Calculated properties

With DFT (PBE), we obtain for spinel cobalt gallate (+1% uniaxial strain along [110]) a conduction-band effective mass of 0.33 m_e.
With r²SCAN+rVV10, we obtain for PbSnSSe [Amm2] (remark: doubtful) a conduction-band effective mass of 0.22 m_e.
With DFT (PBEsol), we obtain for baddeleyite titanium dioxide (at 12 GPa) a conduction-band effective mass of 1.37 m_e. In experiments on TiO2 (anatase, I41/amd) at ambient pressure, the electron mass is 1 m_e (approximate).
Calculations on SnGeSe2 [Pmc21] (+2% uniaxial strain along [100], other dimensions held) with DFT (PBE) yield a conduction-band effective mass of 0.35 m_e.
With r²SCAN+rVV10, we obtain for AlGaSb2 [#8] (-0.8% uniaxial strain along [001]) a conduction-band effective mass of 0.12 m_e.
With DFT (PBEsol), we obtain for O6Si2Zr [#21] (-4.5% biaxial strain in the (100) plane, other dimensions held) a conduction-band effective mass of 0.67 m_e.
With DFT (PBE), we obtain for SnPbHf2O6 [Amm2] a conduction-band effective mass of 0.35 m_e.
Calculations on Cs3YBr6 [Fm-3m] (at 1.5 GPa) with rSCAN yield a conduction-band effective mass of 0.38 m_e.
With DFT (PBE), we obtain for α-silicon nitride [#159] (+3% biaxial strain in the (0001) plane) a conduction-band effective mass of 0.39 m_e. In experiments on Si3N4 (amorphous), the electron mass is 0.5 m_e (film, approximate value).
With optB88-vdW, we obtain for AlAs2In [#156] a conduction-band effective mass of 0.05 m_e.
With DFT (r2SCAN), we obtain for O5SnW [#26] a conduction-band effective mass of 1.49 m_e.
Calculations on CaO6PbTi2 [#25] with DFT (PBEsol) (remark: doubtful) yield a conduction-band effective mass of 0.84 m_e.
With DFT (PBE), we obtain for GaInO3 [#155] (-1% biaxial strain in the (11-20) plane) a conduction-band effective mass of 0.17 m_e.
Calculations on Mg3SSe2 [#36] (+1% biaxial strain in the (010) plane) with DFT (PBEsol) yield a conduction-band effective mass of 0.21 m_e.
Calculations on alumina [#148] with DFT (PBEsol) yield a conduction-band effective mass of 0.39 m_e.
Calculations on pyrochlore yttrium hafnate [#227] with DFT (PBE) (remark: doubtful: the differences between the cells may be largely numerical noise or rounding) yield a conduction-band effective mass of 0.64 m_e.
Calculations on Sc2Se3 [Pnma] (-2% biaxial strain in the (100) plane) with DFT (r2SCAN) yield a conduction-band effective mass of 0.50 m_e.
With optB88-vdW, we obtain for Ga2InP3 [#156] (-0.75% biaxial strain in the (0001) plane) a conduction-band effective mass of 0.08 m_e.
With LAK, we obtain for GaN8Sc7 [#187] a conduction-band effective mass of 0.58 m_e.
Calculations on BaSrHfSnO6 [Pmmm] (+1.6% uniaxial strain along [010], other dimensions held) with DFT (PBE) yield a conduction-band effective mass of 0.34 m_e.
With DFT (PBEsol), we obtain for N2OTi2 [#36] a conduction-band effective mass of 0.93 m_e.
With DFT (PBEsol), we obtain for a 2D form of Cl6FeSc (+1% biaxial strain in its plane) (remark: doubtful) a conduction-band effective mass of 3.49 m_e.
With optB88-vdW, we obtain for Se3TeW2 [#156] (+0.5% biaxial strain in the (0001) plane) a conduction-band effective mass of 0.49 m_e.
With mBJ, we obtain for Cd2S5Zn3 [#160] (-3% biaxial strain in the (11-20) plane) a conduction-band effective mass of 0.27 m_e.
With DFT (PBEsol), we obtain for CGeSeZn [#24] (+4.5% biaxial strain in the (100) plane) (remark: doubtful: the gap is so narrow that the bands may be inverted) a conduction-band effective mass of 0.38 m_e.
With DFT (PBEsol), we obtain for Ge5N8Si [#82] (+1.5% biaxial strain in the (001) plane) a conduction-band effective mass of 0.24 m_e.
Calculations on cesium sodium yttrium chloride [#225] (at 0.5 GPa) with DFT (r2SCAN) yield a conduction-band effective mass of 1.38 m_e.
Calculations on SnGe5Se2Te4 [Cm] with AM05 (remark: doubtful) yield a conduction-band effective mass of 0.29 m_e.
With DFT (PBEsol), we obtain for TlSbI4 [Cmmm] a conduction-band effective mass of 0.26 m_e.
With DFT (PBEsol), we obtain for AlGaInN3 [#9] a conduction-band effective mass of 0.16 m_e.
Calculations on rock-salt barium selenide [#225] (at 1 GPa) with DFT (PBEsol) yield a conduction-band effective mass of 0.39 m_e.
With DFT (PBEsol), we obtain for CaSrSn2O6 [P4/mmm] a conduction-band effective mass of 0.21 m_e.